Simulation summary

| crystal | symmetry | case | functional | shear stress τ [GPa] |
|---|---|---|---|---|
| LiNb13O33 | C2/m | +1.5% shear strain between [100] and [010] | r²SCAN+D3(BJ) | 0.254 |